Simulation summary

## dissociation of adsorbed Ir(CH<sub>2</sub>CHCH<sub>2</sub>)(CO)<sub>3</sub> into adsorbed Ir(CH<sub>2</sub>CHCH)(CO)<sub>3</sub> and H on H-precovered Ir(211) (5.5 H atoms per nm²), lateral cell area: 1.82 nm²
rev-vdW-DF2 results
carbon-hydrogen distance in the activated complex (bond being broken): 1.51 Å
rigid-slab imaginary frequency at the first-order saddle point, given as a positive number: 802 cm-1
net Bader charge of the adsorbate at the transition state: -0.30 e
zero-point energy correction to the forward activation energy: -0.12 eV